{"compound": "perovskite SrTiO₃:La,N (1 La_Sr + 1 N_O per 8 f.u.)", "system": "lowest arrangement found, stress-free, space group P1, pseudocubic axes a ≤ b ≤ c", "method": "PBEsol on r2SCAN+rVV10 geometries", "remark": "this method missed its lab check", "optical dielectric constant along the a axis": 6.43, "optical dielectric constant along the b axis": 6.40, "high-frequency relative permittivity parallel to the c axis": 6.86}
{"compound": "perovskite SrTiO₃:Zn,La (1 Zn_Ti + 2 La_Sr per 4 f.u.)", "system": "lowest arrangement found, stress-free, space group P1, pseudocubic axes a ≤ b ≤ c", "method": "PBEsol on r2SCAN+rVV10 geometries", "remark": "this method missed its lab check", "optical dielectric constant along the a axis": 5.87, "optical dielectric constant along the b axis": 5.76, "high-frequency relative permittivity parallel to the c axis": 5.71}
{"compound": "anatase TiO₂ with 1 Ti replaced by Hf in a supercell of 8 formula units", "system": "(101) film at -2% biaxial strain, space group Cm, the ideal anatase cell's axes", "method": "DFT-LDA", "remark": "the same calculation in PBEsol on the r2SCAN+rVV10 structure missed its lab check", "optical dielectric constant along the a axis": 6.31, "optical dielectric constant along the b axis": 6.64, "high-frequency relative permittivity parallel to the c axis": 5.85}
{"compound": "rutile TiO₂ with 1 Ti replaced by Al and 1 O by F in a supercell of 8 formula units", "system": "lowest arrangement found, (110) film clamped to the lattice of IrO2, space group Cm, the ideal rutile cell's axes a ≤ b", "method": "DFT (PBEsol)", "remark": "the same calculation in PBEsol on the r2SCAN+rVV10 structure missed its lab check", "optical dielectric constant along the a axis": 6.42, "optical dielectric constant along the b axis": 6.42, "high-frequency relative permittivity parallel to the c axis": 6.63}
{"compound": "anatase cell of 8 TiO₂ units in which yttrium replaces 2 of the titanium atoms and chlorine replaces 2 of the oxygen atoms", "system": "lowest arrangement found, stress-free, space group P-1, the ideal anatase cell's axes a ≤ b", "method": "PBEsol on r2SCAN+rVV10 geometries", "remark": "this method missed its lab check; functionals give different forms of the anatase cell", "optical dielectric constant along the a axis": 5.55, "optical dielectric constant along the b axis": 5.12, "high-frequency relative permittivity parallel to the c axis": 5.07}
{"compound": "LaLuO₃ perovskite", "system": "(001) film at -3% biaxial strain, space group P21/m, pseudocubic axes a ≤ b", "method": "DFT-LDA", "remark": "the same calculation in PBEsol on the r2SCAN+rVV10 structure missed its lab check", "optical dielectric constant along the a axis": 4.76, "optical dielectric constant along the b axis": 4.55, "high-frequency relative permittivity parallel to the c axis": 4.82}
{"compound": "Hf-substituted perovskite CaTiO₃ (2 Hf on Ti sites per 8 formula units)", "system": "one quasi-random cell, stress-free, space group P21, pseudocubic axes a ≤ b ≤ c", "method": "PBEsol on r2SCAN+rVV10 geometries", "remark": "this method missed its lab check", "optical dielectric constant along the a axis": 5.69, "optical dielectric constant along the b axis": 5.64, "high-frequency relative permittivity parallel to the c axis": 5.53}
{"compound": "rutile TiO₂/SnO₂ (100) superlattice", "system": "3 and 3 cation planes in turn, stress-free, space group P2, the ideal rutile cell's axes", "method": "PBEsol on r2SCAN+rVV10 geometries", "remark": "this method missed its lab check", "optical dielectric constant along the a axis": 5.35, "optical dielectric constant along the b axis": 5.65, "high-frequency relative permittivity parallel to the c axis": 6.15}
{"compound": "Ba₃Hf₂O₇ member of the Ruddlesden-Popper homologous series", "system": "(001) film at +2% biaxial strain, space group Cmcm, the ideal Ruddlesden-Popper cell's axes a ≤ b", "method": "DFT-LDA", "remark": "the same calculation in PBEsol on the r2SCAN+rVV10 structure missed its lab check; functionals give different space groups", "optical dielectric constant along the a axis": 4.50, "optical dielectric constant along the b axis": 4.50, "high-frequency relative permittivity parallel to the c axis": 4.60}
{"compound": "rutile TiO₂/SiO₂ (101) superlattice", "system": "2 and 2 cation planes in turn, stress-free, space group P21/c, the ideal rutile cell's axes", "method": "DFT-LDA", "remark": "the same calculation in PBEsol on the r2SCAN+rVV10 structure missed its lab check", "optical dielectric constant along the a axis": 5.24, "optical dielectric constant along the b axis": 5.44, "high-frequency relative permittivity parallel to the c axis": 5.77}
{"compound": "anatase TiO2 with 3 Sn for Ti in 8 formula units", "system": "one quasi-random cell, stress-free, space group P2, the ideal anatase cell's axes a ≤ b", "method": "PBEsol on r2SCAN+rVV10 geometries", "remark": "this method missed its lab check", "optical dielectric constant along the a axis": 5.49, "optical dielectric constant along the b axis": 5.49, "high-frequency relative permittivity parallel to the c axis": 5.34}
{"compound": "(111)-stacked superlattice of perovskite-structured SrTiO₃ and CaZrO₃", "system": "3 and 1 cation planes in turn, stress-free, space group R3, pseudocubic axes a ≤ b ≤ c", "method": "DFT-LDA", "remark": "the same calculation in PBEsol on the r2SCAN+rVV10 structure missed its lab check", "optical dielectric constant along the a axis": 5.65, "optical dielectric constant along the b axis": 5.64, "high-frequency relative permittivity parallel to the c axis": 5.63}
{"compound": "rutile-structured TiO₂ with 2 gallium substituted for titanium and 1 missing oxygen atom per 8 formula units", "system": "lowest arrangement found, (101) film clamped to the lattice of RuO2, space group P1, the ideal rutile cell's axes", "method": "PBEsol on r2SCAN+rVV10 geometries", "remark": "this method missed its lab check; for one orientation of the dopants", "optical dielectric constant along the a axis": 6.28, "optical dielectric constant along the b axis": 6.07, "high-frequency relative permittivity parallel to the c axis": 7.01}
{"compound": "rutile TiO2", "system": "(110) film strained 50% of the way to the lattice of RuO2, space group Cmm2, the ideal rutile cell's axes a ≤ b", "method": "PBEsol on r2SCAN+rVV10 geometries", "remark": "this method missed its lab check", "optical dielectric constant along the a axis": 7.60, "optical dielectric constant along the b axis": 7.60, "high-frequency relative permittivity parallel to the c axis": 8.67}
{"compound": "rutile TiO2", "system": "(111) film strained 25% of the way to the lattice of IrO2, space group C2/m, the ideal rutile cell's axes a ≤ b", "method": "DFT (PBEsol)", "remark": "the same calculation in PBEsol on the r2SCAN+rVV10 structure missed its lab check; its symmetry isn't settled", "optical dielectric constant along the a axis": 7.27, "optical dielectric constant along the b axis": 7.27, "high-frequency relative permittivity parallel to the c axis": 8.74}
{"compound": "Hf-substituted perovskite CaTiO₃ (3 Hf on Ti sites per 8 formula units)", "system": "one quasi-random cell, stress-free, space group P1, pseudocubic axes a ≤ b ≤ c", "method": "PBEsol on r2SCAN+rVV10 geometries", "remark": "this method missed its lab check", "optical dielectric constant along the a axis": 5.33, "optical dielectric constant along the b axis": 5.35, "high-frequency relative permittivity parallel to the c axis": 5.37}